When triclinic Fe1 Li2 O8 W2 (space group No. 2) is calculated with r2SCAN+rVV10, the E<sub>form</sub> is -2.29 eV/atom.